Calculated properties

Compound, Symmetry, Case, Functional, Result
SnSiO4, P-6m2, -, DFT (PBE), density 2.558 g/cm³; mean distance to the nearest neighbour 1.696 Å; lattice constant a 5.784 Å; lattice constant c 9.447 Å; mean distance from the Sn site to its 4 nearest neighbours 1.922 Å
YSc3Al2N6, P3m1, P3m1 atomic arrangement with 8% mixed pairs, r2SCAN meta-GGA, density 4.593 g/cm³; mean distance to the nearest neighbour 2.197 Å; lattice constant a 3.141 Å; lattice constant c 30.61 Å